DFT results

compound	system	functional	remark	number of s electrons gained within the atom's sphere on introducing the defect
a-InGaZnO<sub>4</sub> obtained at a quenching rate of 3 K ps⁻¹	In atom (with a share of the trapped electrons; neighbours O at 2.09, 2.20, 2.37 and 2.59 Å; nearest metal Ga at 2.75 Å; 2.71 Å from the defect) at interstitial H (charge -1; as a hydroxyl; nearest metals Zn at 2.2 Å, In at 2.6 Å, Ga at 2.6 Å, In at 2.7 Å and In at 2.8 Å)	r²SCAN	a learned potential made the glass; metals trap two of the electrons, and in HSE06 such forms are almost never as stable as charge +1; includes a lasting rearrangement of the glass	0.24
amorphous In-Ga-Zn-O (In:Ga:Zn = 5:1:6)	In atom (with a share of the trapped electrons; neighbours O at 2.10, 2.10 and 2.13 Å; nearest metal Ga at 2.59 Å; 1.78 Å from the defect) at an O vacancy (charge 0; the missing O was bonded to 2 In and 1 Ga; nearest metals Ga at 1.5 Å, In at 1.8 Å, Zn at 3.2 Å, In at 3.3 Å and Zn at 3.4 Å)	r²SCAN	a learned potential made the glass; includes a lasting rearrangement of the glass	0.11
glassy Ga<sub>2</sub>O<sub>3</sub>	Ga atom (with a share of the trapped electrons; neighbours O at 1.88, 1.91 and 1.95 Å; nearest metal Ga at 2.51 Å; 3.58 Å from the defect) at interstitial H (charge -1; as a hydroxyl; nearest metals Ga at 2.4 Å, Ga at 2.6 Å, Ga at 2.7 Å, Ga at 2.8 Å and Ga at 2.9 Å)	r²SCAN	a learned potential made the glass; metals trap two of the electrons, and in HSE06 such forms are almost never as stable as charge +1; includes a lasting rearrangement of the glass	0.17